Calculated properties

BaSc(AsO4)2 (space group C2/m, No. 12) | DFT-HSE06 | calculated single-spin-channel band gap 6.07 eV
Cs2MnCr3F12 (space group R-3m) | DFT-HSE06 | calculated single-spin-channel band gap 5.74 eV
Ni5AlSe8 (space group F-43m) | DFT-HSE06 | calculated single-spin-channel band gap 1.61 eV
KZn3(CO3)4 (space group R32, No. 155) | DFT-HSE06 | calculated single-spin-channel band gap 6.58 eV
Cs2IrI2Cl4 (space group I4/mmm, No. 139) | DFT-HSE06 | calculated single-spin-channel band gap 2.49 eV
BaAlV2O8 (space group P-3m1) | DFT-HSE06 | calculated single-spin-channel band gap 5.41 eV
SrRuO3 (space group R-3c, No. 167) | DFT-HSE06 | calculated single-spin-channel band gap 2.04 eV
Sr3Ca5Mn8O21 (space group P1, No. 1) | DFT-HSE06 | calculated single-spin-channel band gap 3.56 eV